Crystal	System	Functional	Remark	Most negative segregation energy among the sites, from the most stable site in bulk Ir (negative = attractive) [eV]
B impurity in a Σ7 [-111](321) symmetric tilt boundary of FCC Ir	1.21 solute atoms/nm²	r2SCAN meta-GGA	this method missed its lab check	-1.63